{"compound": "interstitial B at the (211) twin boundary in θ-CuAl2", "system": "1.36 solutes per nm² of boundary", "method": "r2SCAN meta-GGA", "remark": "may include another fault beside the boundary", "minimum B-Al internuclear distance [Å]": 2.17, "minimum B-Cu internuclear distance [Å]": 2.26, "expansion normal to the boundary relative to the clean boundary [Å]": 0.06}
{"compound": "TiAl3", "space_group": "I4/mmm", "system": "B migration by the interstitial mechanism, at the highest saddle for diffusion in three dimensions, B next to 5 Al and 1 Ti, host Al displaced off the lattice sites", "method": "r2SCAN meta-GGA", "shortest boron-aluminum distance [Å]": 2.01, "shortest boron-titanium distance [Å]": 2.05, "B–vacancy distance (vacancy on the nearest ideal Al site) [Å]": 1.01, "B jump distance [Å]": 3.40}
{"compound": "Al", "space_group": "No. 225", "system": "Ti_Al-B_i pair, 108-site supercell, pair separation 3.18 Å, 3 common host neighbors, B coordinated by 6 Al", "method": "r2SCAN meta-GGA", "shortest boron-aluminum distance [Å]": 2.11}
{"compound": "Σ5 (210)[001] symmetric tilt CSL boundary of an L1_2 Al3Sc bicrystal with boron in interstitial boundary sites", "system": "0.89 solutes per nm² of boundary", "method": "r2SCAN meta-GGA", "minimum B-Al internuclear distance [Å]": 2.35, "minimum B-Sc internuclear distance [Å]": 2.41, "expansion normal to the boundary relative to the clean boundary [Å]": 0.10}